Calculated properties

Crystal	Symmetry	System	Method	DOS within ~0.4 eV of E_F [states/eV per atom]
Zr5AgIn3	P63/mcm	-	BLYP	0.950
BaPt₄Pd₈	C2/m, monoclinic	-	DFT-r2SCAN	1.141
Co₂AlSi₂	P3̄m1, trigonal	In at the Co position, on 1 of 12 sublattice sites	r2SCAN-L	0.255
Mg12PtIn3	P4/mmm	Sn substituting for In (site 2 of 2), 1 in 6	DFT-PBEsol	0.410
Ca3Rh8In	R3m	-	HSEsol	0.583
B2 IrAl	Pm-3m	Bi substituting for Al, 1 in 16	DFT-HSE06	0.388
MoCoNi₂	I4/mmm, tetragonal	neutral Co-on-Ni antisite, 36-atom supercell	DFT-HSE06	0.645
BaMgAg	I4/mmm	-	r2SCAN+SOC	0.718